Calculated properties

At the r²SCAN+rVV10 level, the reaction B-O + HCl → B-Cl + H-O of one molecule with one B-O bond in borosilicate glass (BSG) with 4 B atoms per 15 Si atoms (Si30B8O72 cell) (at one 1.36 Å bond picked for a low transition state, with the attacked B bonded to 3 O, and the leaving O to 1 B and 1 Si at an angle of 138° to the bond) (remark: this method missed its lab check on reaction energies; the glass is a bond-switching model; the attacked bond doesn't fully break) shows a reaction energy relative to the gas-phase molecule and the pristine glass (negative = exothermic) of 0.04 eV.
At the r²SCAN+rVV10//rev-vdW-DF2 level, the reaction CHC* → CH* + C* on Si-terminated HfSi(210) (axes b < c < a) (remark: not checked against measurements; the surface itself rearranges) shows a reaction energy for separately adsorbed reactants and products of 0.36 eV.
At the r²SCAN+rVV10 level, the reaction Ta-N + NH3 → Ta-NH2 + H-N of one molecule with one Ta-N bond in a-Ta3N5 (mean over 3 typical bonds) (remark: this method missed its lab check on reaction energies; a learned potential made the glass; the search is unsure in glasses with a metal; at some sites the attacked bond doesn't fully break; at some sites the search may have missed a lower form) shows a reaction energy relative to the gas-phase molecule and the pristine glass (negative = exothermic) of 1.39 eV.
At the r²SCAN+rVV10//rev-vdW-DF2 level, H elimination from adsorbed cyclo[C(CHCH3)CHCHCHCH] to cyclo[C(CHCH2)CHCHCHCH]* and H* on the NiSi(010) surface terminated by both Ni and Si (axes b < a < c) (remark: not checked against measurements) shows a reaction energy for separately adsorbed reactants and products of -0.06 eV.
At the optB88-vdW//rev-vdW-DF2 level, the reaction Ru(C2H5)Cp(CO)2* → Ru(CH3CH)Cp(CO)2* + H* on Ru(10-11) (remark: this method puts whole depositions too far uphill; an adsorbate's ring lies on the surface, and has nearly left its metal) shows a reaction energy for separately adsorbed reactants and products of -1.14 eV.
According to HSE06-D3(BJ)//r²SCAN+rVV10, the ligand transfer Cl* + Hhfac → hfac* + HCl, which hands hfac to a top Cu atom (originally bonded to 3 Cl) on (110) facet of CuCl (1.60 nm² cell) (remark: not checked against measurements; the product has a lower form; the whole slab distorted, so it may not be the real surface) has an energy of reaction between the separated reactants and the separated products of 1.49 eV.
According to RPBE//rev-vdW-DF2, the reaction Ni(NO)* → Ni* + NO* on Al-terminated Ni2Al3(10-11) (remark: this method puts whole depositions too far uphill; a ligand is bound by another atom than usual) has a reaction energy for separately adsorbed reactants and products of -0.99 eV.
According to r²SCAN+rVV10//rev-vdW-DF2, the reaction CH3CH2OH* → CH3CH2O* + H* on Ir(111) precovered with 7.8 CO per nm² (1.03 nm² cell) (remark: not checked against measurements; the layer rearranges into a higher form than its reference, and a lower one may exist) has a reaction energy for separately adsorbed reactants and products of 0.16 eV.